DFT results

wurtzite AlN (P63mc), B on Al's site next to a vacancy of Al, charge 0, spin 3/2, about C1 symmetry, nucleus: Al with 4 N at 1.86 to 1.91 Å, 5.28 Å from the atom with the most spin by r²SCAN on HSE06 geometries (remark: the isotropic part lacks core polarization) → isotropic ²⁷Al hyperfine coupling a -8.56 MHz, axial ²⁷Al hyperfine coupling b (A∥ = a + 2b) 0.25 MHz
α-Al$_2$O$_3$, nearest-neighbor H$_{\mathrm{i}}$–Mg$_{\mathrm{Al}}$ pair, charge -1, spin 1/2, about C3 symmetry, nucleus: Al with 6 O at 1.88 to 1.97 Å and 1 H at 1.91 Å, 1.91 Å from the atom with the most spin by PBEsol on HSE06 geometries (remark: this charge is never the stable one; the isotropic part lacks core polarization) → isotropic ²⁷Al hyperfine coupling a -17.1 MHz, axial ²⁷Al hyperfine coupling b (A∥ = a + 2b) 3.42 MHz